Calculated properties

hydroxylated (101) face of α-cristobalite (SiO2) bearing 4.9 Q³ silanols per nm², etch step (*O)3Si(SH) + H2O(g) → (*O)3Si(OH) + H2S(g) (H2O replacing SH), simulation cell of 1.63 nm²
functional: HSE06-D3(BJ)//r2SCAN+rVV10 with a ωB97M-V cluster correction
remark: r2SCAN+rVV10 missed its lab check on barriers; a higher saddle may lie on the way
E(TS) − E(adsorbed reactants): 1.45 eV
energy of the transition state with respect to the infinitely separated reactants: 0.72 eV
reverse barrier height measured from the adsorbed product state: 1.55 eV

2×1-reconstructed Si(001), otherwise H-terminated, reaction BCl3(g) → BCl2* + Cl* (dissociative adsorption) at neighbouring atoms of two dimers in one row (bare Si and bare Si), A = 2.36 nm² per surface cell
functional: r2SCAN+rVV10
remark: this method missed its lab check on barriers; no saddle was found
activation energy from the start of the reaction path: 0.00 eV